First-principles data

Formula & Space group & Case & Functional & Remark & Result \\
\hline
Ti₃Cu₂Al & Pmmn, no. 59 & - & DFT-PBE & - & density of states within about 0.4 eV of the Fermi energy 0.636 states/eV per atom \\
PtSeTe & P3̄m1, no. 164 & P3̄m1 ordered phase, 50% dissimilar pairs & DFT (LDA) & - & density of states within about 0.4 eV of the Fermi energy 0.382 states/eV per atom \\
Ba2CdSnH8 & P4mm & -3% biaxial strain in the (001) plane & r²SCAN+D3(BJ) & doubtful & density of states within about 0.4 eV of the Fermi energy 0.064 states/eV per atom \\
Fe₃Co₃S₈ & R3̄m, no. 166 & (0001) in-plane biaxial strain of +1.5% & DFT (LDA) & - & density of states within about 0.4 eV of the Fermi energy 0.905 states/eV per atom; spin polarization near the Fermi level -31.16 %; largest atomic spin magnetic moment 1.411 μB \\
Ti₂Pd₂GeSi & Pmn2₁, no. 31 & in the Ti₂Ni₂GeSi lattice & vdW-DF-C09 & doubtful: the average over energy may be far from the value at the Fermi level itself, and can even change the other way & density of states within about 0.4 eV of the Fermi energy 0.377 states/eV per atom \\
MnFe₂Ni₃ & C2/m, no. 12 & (100) in-plane biaxial strain of -0.5% & BLYP & - & density of states within about 0.4 eV of the Fermi energy 0.983 states/eV per atom; spin polarization near the Fermi level 3.84 %; largest atomic spin magnetic moment 2.725 μB \\
WMo₂VS₈ & Pmm2, no. 25 & (100) in-plane biaxial strain of -2.25% & GFN1-xTB (tight binding) & - & density of states within about 0.4 eV of the Fermi energy 0.432 states/eV per atom; E(ε) − E(0) 6.793 meV atom⁻¹; mean in-plane stress (negative in compression) -3.086 GPa \\
CrFe₂B₃ & Amm2, no. 38 & - & DFT-PBEsol & - & density of states within about 0.4 eV of the Fermi energy 0.698 states/eV per atom; spin polarization near the Fermi level -16.67 %; largest atomic spin magnetic moment 1.614 μB \\